Calculated properties

monoclinic hafnium oxide, N at an interstitial site, charge 0, spin 1/2, about C1 symmetry, nucleus: O with 1 N at 1.39 Å and 3 Hf at 2.17 to 2.30 Å, 1.39 Å from the atom with the most spin
functional: r2SCAN on HSE06 geometries
remark: in a test radical the isotropic part was over 25% off the all-electron value
isotropic ¹⁷O hyperfine coupling a: -31.7 MHz
axial ¹⁷O hyperfine coupling b (A∥ = a + 2b): -34.3 MHz

low quartz (silica), Pt at an interstitial site, charge -1, spin 1/2, about C1 symmetry, nucleus: O with 2 Si at 1.61 to 1.64 Å, 3.12 Å from the atom with the most spin
functional: PBEsol on HSE06 geometries
remark: this charge is never the stable one
isotropic ¹⁷O hyperfine coupling a: -36.6 MHz
axial ¹⁷O hyperfine coupling b (A∥ = a + 2b): -2.69 MHz
quadrupole coupling eQVzz/h of ¹⁷O: -5.20 MHz
net spin on the atom (in its Voronoi cell): 0.040 electrons